First-principles data

Ba2Bi2O5 [P21/c], +0.75% uniaxial strain along [010] | LDA | directionally averaged hole effective mass (harmonic mean) 1.466 m_e